{"formula": "amorphous W45B40Ta9Mo6", "xc": "r²SCAN", "remark": "a learned potential made the glass", "density [g/cc]": 14.80, "average coordination number": 11.4, "average bond length [angstrom]": 2.591, "energy of formation ΔEf [eV/atom]": -0.0641}
{"formula": "amorphous Ge36As6Se49S9", "xc": "r²SCAN+rVV10", "remark": "a learned potential made the glass", "density [g/cc]": 4.210, "Young's modulus of elasticity [GPa]": 21.7, "average coordination number": 2.75, "average bond length [angstrom]": 2.387, "energy of formation ΔEf [eV/atom]": -0.172}
{"formula": "amorphous As19Se37S31Te13", "xc": "r²SCAN+rVV10", "remark": "a learned potential made the glass", "density [g/cc]": 3.972, "Young's modulus of elasticity [GPa]": 14.7, "average coordination number": 2.24, "average bond length [angstrom]": 2.380, "energy of formation ΔEf [eV/atom]": 0.0419}
{"formula": "amorphous Bi42Nb30Ti28 oxide", "xc": "r²SCAN+rVV10", "remark": "a learned potential made the glass", "density [g/cc]": 6.261, "Young's modulus of elasticity [GPa]": 68.1, "average cation coordination": 5.61, "average bond length [angstrom]": 2.112, "energy of formation ΔEf [eV/atom]": -2.46}
{"formula": "amorphous P11Se58Te24S7", "xc": "r²SCAN+rVV10", "remark": "a learned potential made the glass", "density [g/cc]": 4.363, "Young's modulus of elasticity [GPa]": 14.1, "average coordination number": 2.18, "average bond length [angstrom]": 2.426, "energy of formation ΔEf [eV/atom]": 0.0525}
{"formula": "amorphous Ge40S48Se12", "xc": "r²SCAN+rVV10", "remark": "a learned potential made the glass", "density [g/cc]": 3.363, "Young's modulus of elasticity [GPa]": 22.1, "average coordination number": 2.77, "average bond length [angstrom]": 2.301, "energy of formation ΔEf [eV/atom]": -0.226}
{"formula": "amorphous 58.1PbO–16.3Bi2O3–25.6TeO2 (mol%)", "xc": "r²SCAN+rVV10", "remark": "a learned potential made the glass", "density [g/cc]": 7.550, "Young's modulus of elasticity [GPa]": 27.6, "average cation coordination": 4.36, "average bond length [angstrom]": 2.268, "energy of formation ΔEf [eV/atom]": -1.21}
{"formula": "amorphous 55ZnO–25GeO2–20WO3 (mol%)", "xc": "r²SCAN+rVV10", "remark": "a learned potential made the glass", "density [g/cc]": 5.559, "Young's modulus of elasticity [GPa]": 64.6, "average cation coordination": 4.48, "average bond length [angstrom]": 1.900, "energy of formation ΔEf [eV/atom]": -1.84}